Simulation summary

| Crystal | Space group | Case | Method | Result |
|---|---|---|---|---|
| monoclinic ZnSnTe2 | Cm | - | PBE | D(E) averaged from about 0.2 eV below to about 0.2 eV above EF 0.224 states/eV per atom; mean carrier speed at the Fermi energy 6.921 10⁵ m/s; G_VRH 15.54 GPa; VRH Young's modulus 40.51 GPa; Voigt-Reuss-Hill Poisson ratio ν_VRH 0.304; longitudinal wave speed cL in a polycrystal 3.001 km s⁻¹ |
| Mg3Zn2O5 | I4/mmm | - | r2SCAN | calculated Eg^dir 3.945 eV |
| trigonal Sc2YLaO6 | P-3m1 | -1.5% biaxial strain parallel to (0001) | r2SCAN | total energy per atom referenced to zero strain 5.503 meV/atom; mean in-plane stress σ∥ (positive = tensile) -4.032 GPa |
| zinc-blende HfC | F-43m | - | PBE | atomic volume 16.0 Å³/atom |